Na₂ZnSnO₄ in P1; PBE+D3(BJ) (remark: doubtful: it includes the strain energy of another functional's geometry); total energy with respect to the C2/m-ordered phase: 14.45 meV/atom
Pb₃Se₂Te in C2/m, chemically ordered, Immm; LAK (remark: doubtful: it includes the strain energy of another functional's geometry); total energy with respect to the C2/m-ordered phase: 4.146 meV/atom
MgZnO₂ in C2; LDA (remark: doubtful: it includes the strain energy of another functional's geometry); total energy with respect to the C2/m-ordered phase: 0.890 meV/atom
Y2Sc2InN5 in P1, P1 order with 53% unlike pairs; MACE-MPA-0 (machine-learned potential); total energy with respect to the C2/m-ordered phase: -5.780 meV/atom
ScInN₂ in R3̄m; PBE; total energy with respect to the C2/m-ordered phase: -12.05 meV/atom
SnGeTe₂ in Cm; LDA (remark: doubtful: it includes the strain energy of another functional's geometry); total energy with respect to the C2/m-ordered phase: -1.733 meV/atom
LaYN₂ in P1̄; WC; total energy with respect to the C2/m-ordered phase: 5.957 meV/atom
Li₂CoTiO₄ in P1̄; HSE06 (remark: doubtful: it includes the strain energy of another functional's geometry); total energy with respect to the C2/m-ordered phase: -75.60 meV/atom
Hf3ZrSe8 in P2/m; rev-vdW-DF2 (remark: doubtful: it includes the strain energy of another functional's geometry); total energy with respect to the C2/m-ordered phase: -0.096 meV/atom
SnIn in Fd3̄m; PBE (remark: doubtful: it includes the strain energy of another functional's geometry); total energy with respect to the C2/m-ordered phase: 1.032 meV/atom
YScN₂ in P2/m; PBE; total energy with respect to the C2/m-ordered phase: 25.16 meV/atom
HfZrN₂ in P6̄m2; PET-MAD-S 1.6 (machine-learned potential); total energy with respect to the C2/m-ordered phase: -2.394 meV/atom
PtSSe in P-1, P-1 order with 62% unlike pairs; LDA (remark: doubtful: it includes the strain energy of another functional's geometry); total energy with respect to the C2/m-ordered phase: -5.355 meV/atom
Hf₂CN in Cm; optB88-vdW (remark: doubtful: it includes the strain energy of another functional's geometry); total energy with respect to the C2/m-ordered phase: -2.871 meV/atom
Pb₂SeTe in Cm; PBE0 (remark: doubtful: it includes the strain energy of another functional's geometry); total energy with respect to the C2/m-ordered phase: -8.067 meV/atom
Pb₂SSe in C2/m; LDA; total energy with respect to the C2/m-ordered phase: -2.125 meV/atom